Calculations on a Ga atom (bonded to 4 O at 1.81 to 1.86 Å) in a-InGaZnO4 model prepared by cooling at 270 K/ps (sample 3, generated by quenching, no defect introduced) with r2SCAN meta-GGA (remark: such values missed their lab check; a learned potential made the glass) yield a ⁷¹Ga QCC (C_Q) of -8.8 MHz and an EFG tensor asymmetry of 0.50.